At the r²SCAN level, interstitial O in 3C-SiC (F-43m) (neutral) shows a distance from O to C (the nearest C) of 1.41 Å, a distance from O to Si (the nearest Si) of 1.59 Å, a distance from O to Si (the 2nd nearest Si) of 2.04 Å and a distance from O to C (the 2nd to 3rd nearest C) of 2.49 Å.